Simulation summary

According to LDA, GaPO4 (Pnma) has an electron band mass of 0.44 m0.

At the PBE level, GaCa<sub>6</sub>N<sub>5</sub> (P6<sub>3</sub>/mcm, #193) shows an electron band mass of 0.34 m0.